Simulation summary

DFT-PBE run on NaLiSc2Te4 in P4/mmm (remark: doubtful) finished: density of states within about 0.2 eV of the Fermi level = 0.148 states/eV per atom
BLYP run on NiRu in P4/mmm, tetragonal finished: density of states within about 0.2 eV of the Fermi level = 1.327 states/eV per atom, mean Fermi velocity = 3.874 10⁵ m/s
DFT-PBEsol run on AuPd₆Al in P4/mmm, tetragonal, in the unit cell of MgPd₆Au finished: density of states within about 0.2 eV of the Fermi level = 0.958 states/eV per atom
DFT-PBE run on NbTiBa₂O₆ in Fm3̄m, cubic, under an applied pressure of 8 GPa finished: density of states within about 0.2 eV of the Fermi level = 0.202 states/eV per atom
WC run on Tl3CeF6 in Fm-3m, at 2 GPa finished: density of states within about 0.2 eV of the Fermi level = 0.951 states/eV per atom, spin polarisation near the Fermi level = 77.24 %, largest spin moment on one atom = 0.633 μB
DFT (LDA) run on rock-salt NbC, in the unit cell of NbN finished: density of states within about 0.2 eV of the Fermi level = 0.354 states/eV per atom
DFT-PBE run on ZrSnTe4, sheet, -0.8% biaxial strain in its plane finished: density of states within about 0.2 eV of the Fermi level = 0.338 states/eV per atom, energy relative to the unstrained cell = 1.041 meV/atom, mean in-plane stress, positive in tension = -0.446 N/m
PW91 run on MnVZrSc in Pmmm, orthorhombic, shear strain of +4.5% between the [100] and [010] directions (remark: not the ground state) finished: density of states within about 0.2 eV of the Fermi level = 1.308 states/eV per atom, mean Fermi velocity = 2.463 10⁵ m/s, spin polarisation near the Fermi level = -35.44 %, largest spin moment on one atom = 1.859 μB
SCAN run on TiNb in Pm3̄m, cubic finished: density of states within about 0.2 eV of the Fermi level = 1.959 states/eV per atom, mean Fermi velocity = 3.902 10⁵ m/s
WC run on HfVCN in R3m, rhombohedral finished: density of states within about 0.2 eV of the Fermi level = 0.437 states/eV per atom, mean Fermi velocity = 4.112 10⁵ m/s
DFT-r2SCAN run on TiTaSiGe in Pmm2, orthorhombic, in the unit cell of ZrTiSiGe finished: density of states within about 0.2 eV of the Fermi level = 0.488 states/eV per atom
rSCAN run on SiC in Cm, monoclinic finished: density of states within about 0.2 eV of the Fermi level = 0.201 states/eV per atom
DFT-PBEsol run on Al₂CuIr in P4/mmm, tetragonal, -2% equibiaxial strain in (100) finished: density of states within about 0.2 eV of the Fermi level = 0.312 states/eV per atom
DFT (LDA) run on WNbS₃Te in P3m1, trigonal, -1.5% equibiaxial strain in (0001) finished: density of states within about 0.2 eV of the Fermi level = 0.483 states/eV per atom
DFT-PBEsol run on α-MoSi2 in I4/mmm finished: density of states within about 0.2 eV of the Fermi level = 0.085 states/eV per atom
DFT-PBEsol run on BeGeBi2 in R3m finished: density of states within about 0.2 eV of the Fermi level = 0.151 states/eV per atom, mean Fermi velocity = 6.594 10⁵ m/s
DFT-PBE run on NiPtFeMn in Pmmm, orthorhombic (remark: not the ground state) finished: density of states within about 0.2 eV of the Fermi level = 1.094 states/eV per atom, mean Fermi velocity = 2.995 10⁵ m/s, spin polarisation near the Fermi level = 28.28 %, largest spin moment on one atom = 2.654 μB
r2SCAN+D3(BJ)-ATM run on GaCuO₂ in I4mm, tetragonal, under an applied pressure of 16 GPa (remark: doubtful: the average over energy may be far from the value at the Fermi level itself, and can even change the other way) finished: density of states within about 0.2 eV of the Fermi level = 0.238 states/eV per atom
DFT-r2SCAN run on NiPd5Br2, sheet finished: density of states within about 0.2 eV of the Fermi level = 1.204 states/eV per atom, spin polarisation near the Fermi level = -61.97 %, largest spin moment on one atom = 1.348 μB
DFT-PBEsol run on Ta₂PdS₄Se₂, free-standing 2D crystal, in-plane εxx = εyy = +0.5% finished: density of states within about 0.2 eV of the Fermi level = 0.136 states/eV per atom
DFT-PBEsol run on NbRuB in P-62m, on the lattice of NbFeB finished: density of states within about 0.2 eV of the Fermi level = 0.575 states/eV per atom
DFT-r2SCAN run on C₂GeSi in C2/m, monoclinic finished: density of states within about 0.2 eV of the Fermi level = 0.225 states/eV per atom
optB86b-vdW run on Zr₄HfCN₄ in R3m, rhombohedral, +3% (0001) biaxial strain, out-of-plane dimension fixed finished: density of states within about 0.2 eV of the Fermi level = 0.326 states/eV per atom
GFN1-xTB (tight binding) run on SnSi₃Ge₄ in P3m1, trigonal, shear strain of +4.5% between the [0001] and [11̄00] directions finished: density of states within about 0.2 eV of the Fermi level = 0.092 states/eV per atom, energy relative to the unstrained cell = 3.976 meV/atom, shear stress = 1.139 GPa
PW91 run on RuTiLa₂O₆ in P4/mmm, tetragonal finished: density of states within about 0.2 eV of the Fermi level = 0.250 states/eV per atom
DFT (LDA) run on NiCoFe₂ in Pmmm, orthorhombic, +1% equibiaxial strain in (001) finished: density of states within about 0.2 eV of the Fermi level = 1.644 states/eV per atom, mean Fermi velocity = 2.012 10⁵ m/s, spin polarisation near the Fermi level = 36.10 %, largest spin moment on one atom = 1.758 μB, energy relative to the unstrained cell = 3.320 meV/atom, mean in-plane stress, positive in tension = 5.180 GPa
DFT (LDA) run on Nb3MoO6 in R3 finished: density of states within about 0.2 eV of the Fermi level = 0.667 states/eV per atom
DFT-PBEsol run on MoHfCN in P3m1, trigonal, -2% equibiaxial strain in (0001) finished: density of states within about 0.2 eV of the Fermi level = 0.353 states/eV per atom, mean Fermi velocity = 3.634 10⁵ m/s, energy relative to the unstrained cell = 20.24 meV/atom, mean in-plane stress, positive in tension = -14.79 GPa
DFT-PBEsol run on FeCo2Ge in Fm-3m, on the lattice of FeCo2In (remark: doubtful) finished: density of states within about 0.2 eV of the Fermi level = 0.533 states/eV per atom, spin polarisation near the Fermi level = -24.84 %
DFT-PBEsol run on Ni₃Y in Pm3̄m, cubic finished: density of states within about 0.2 eV of the Fermi level = 1.070 states/eV per atom, mean Fermi velocity = 2.101 10⁵ m/s, spin polarisation near the Fermi level = -25.72 %, shear modulus (Hill average) = 59.27 GPa, Young's modulus (Hill average) = 155.2 GPa, elastic constant C11 = 195.0 GPa
PBE+D3(BJ) run on Sn₂C in I4₁/amd, tetragonal finished: density of states within about 0.2 eV of the Fermi level = 0.341 states/eV per atom
DFT-PBEsol run on Al₆TaTi in C2/m, monoclinic, +1% equibiaxial strain in (001) finished: density of states within about 0.2 eV of the Fermi level = 0.305 states/eV per atom, energy relative to the unstrained cell = 2.363 meV/atom, mean in-plane stress, positive in tension = 2.493 GPa